Calculated properties

PBEsol at r²SCAN's lattice run on alpha-quartz silica (P3221, No. 154), Al_{Si}–Zr_{Si}, charge 0, C1 symmetry, local vibrational mode: the only one, mostly of atoms other than the defect's Al, in a phonon gap (remark: its lab check passed, but had no case like this) finished: harmonic vibrational wavenumber = 984 cm⁻¹